Simulation summary

Q: What does r2SCAN give for the (312) surface of Mo2Si in I4/mcm?
A: The E_surf is 2.56 J m⁻².

Q: What does r2SCAN give for Sm3NiSi2 in Pnma?
A: The width of the hyperbolic energy window is 0.00 eV, the chroma C* is 5, the lightness index L* is 74, the redness (a*) is 1, the CIELAB yellow-blue coordinate b* is 4 and the lowest of the three principal plasma energies is 1.07 eV.